DFT results

Task: estimate the DFT-r2SCAN result for Nb3V7O20 (P1) (remark: the magnetic order is undecided).
Answer: maximum atomic magnetic moment μ_max 1.33 Bohr magnetons, saturation magnetization 0.37 T, magnitude of the spin polarization at the Fermi level 100 % and min(E_non-FM) − E_FM 3 meV per magnetic atom

Q: What does r2SCAN+rVV10 give for Ru4TiBa6CsO18 (P-3m1, #164) (remark: the magnetic order is undecided)?
A: The maximum atomic magnetic moment μ_max is 1.29 Bohr magnetons, the saturation magnetization is 0.02 T, the magnitude of the spin polarization at the Fermi level is 100 % and the min(E_non-FM) − E_FM is -35 meV per magnetic atom.

Task: estimate the DFT-r2SCAN result for Pt12Ni6Ti13N6 (Pm-3m, #221).
Answer: maximum atomic magnetic moment μ_max 0.37 Bohr magnetons, saturation magnetization 0.04 T, magnitude of the spin polarization at the Fermi level 10 % and min(E_non-FM) − E_FM 12.4 meV per magnetic atom

Q: What does DFT-r2SCAN give for TaTi7Ni8O24 (R3, #146) (remark: the magnetic order is undecided)?
A: The maximum atomic magnetic moment μ_max is 1.60 Bohr magnetons, the saturation magnetization is 0.43 T, the magnitude of the spin polarization at the Fermi level is 100 % and the min(E_non-FM) − E_FM is 0.0 meV per magnetic atom.

Q: What does DFT-r2SCAN give for Sn3Y5 (P6_3/mcm, #193) (remark: the magnetic order is undecided)?
A: The maximum atomic magnetic moment μ_max is 0.04 Bohr magnetons, the saturation magnetization is 0.02 T, the magnitude of the spin polarization at the Fermi level is 1 % and the min(E_non-FM) − E_FM is 0.0 meV per magnetic atom.

Q: What does DFT-r2SCAN give for NiTb4Li (P4/mcc, #124) (remark: 4f moments left out; the magnetic order is undecided)?
A: The maximum atomic magnetic moment μ_max is 0.09 Bohr magnetons, the saturation magnetization is 0.07 T, the magnitude of the spin polarization at the Fermi level is 4 % and the min(E_non-FM) − E_FM is 3 meV per magnetic atom.

Q: What does r2SCAN+rVV10 give for Ga8Nb8TiSb7 (P4mm, #99) (remark: the magnetic order is undecided)?
A: The maximum atomic magnetic moment μ_max is 0.52 Bohr magnetons, the saturation magnetization is 0.00 T, the magnitude of the spin polarization at the Fermi level is 0.00 % and the min(E_non-FM) − E_FM is -3 meV per magnetic atom.

Q: What does DFT-r2SCAN give for Li3GdN2 (Ia-3)?
A: The maximum atomic magnetic moment μ_max is 6.86 Bohr magnetons, the saturation magnetization is 0.00 T and the min(E_non-FM) − E_FM is -1 meV per magnetic atom.

Q: What does DFT-r2SCAN give for VSb2 (I4/mcm, #140)?
A: The maximum atomic magnetic moment μ_max is 2.15 Bohr magnetons, the saturation magnetization is 0.00 T, the magnitude of the spin polarization at the Fermi level is 0.00 % and the min(E_non-FM) − E_FM is -73 meV per magnetic atom.

Task: estimate the DFT-r2SCAN result for Al2BeCoTi2 (Cmcm, #63).
Answer: maximum atomic magnetic moment μ_max 0.69 Bohr magnetons, saturation magnetization 0.27 T, magnitude of the spin polarization at the Fermi level 38 % and min(E_non-FM) − E_FM 10 meV per magnetic atom

Task: estimate the r2SCAN+rVV10 result for CrMnAg2Se4 (R3m, #160) (remark: the magnetic order is undecided).
Answer: maximum atomic magnetic moment μ_max 3.93 Bohr magnetons, saturation magnetization 0.48 T, magnitude of the spin polarization at the Fermi level 100 % and min(E_non-FM) − E_FM 1 meV per magnetic atom

Task: estimate the DFT-r2SCAN result for FeB2 (Pmmn, #59).
Answer: maximum atomic magnetic moment μ_max 0.46 Bohr magnetons, saturation magnetization 0.00 T, magnitude of the spin polarization at the Fermi level 0.00 % and min(E_non-FM) − E_FM -14 meV per magnetic atom

Task: estimate the DFT-r2SCAN result for Ca2U2O7 (Fd-3m).
Answer: maximum atomic magnetic moment μ_max 0.87 Bohr magnetons, saturation magnetization 0.00 T and min(E_non-FM) − E_FM -4 meV per magnetic atom

Q: What does DFT-r2SCAN give for Heusler Ni2LiGe (remark: the magnetic order is undecided)?
A: The maximum atomic magnetic moment μ_max is 0.12 Bohr magnetons, the saturation magnetization is 0.06 T, the magnitude of the spin polarization at the Fermi level is 22 % and the min(E_non-FM) − E_FM is 0.0 meV per magnetic atom.

Task: estimate the r2SCAN+U result for Dy2Mn3Sb3O14 (C2/m) (remark: 4f moments left out; the magnetic order is undecided).
Answer: maximum atomic magnetic moment μ_max 4.30 Bohr magnetons, saturation magnetization 0.18 T and min(E_non-FM) − E_FM -2 meV per magnetic atom

Task: estimate the r2SCAN+rVV10 result for Zn10Hf4Sr3 (P-6m2, #187) (remark: the magnetic order is undecided).
Answer: maximum atomic magnetic moment μ_max 0.05 Bohr magnetons, saturation magnetization 0.02 T and magnitude of the spin polarization at the Fermi level 8 %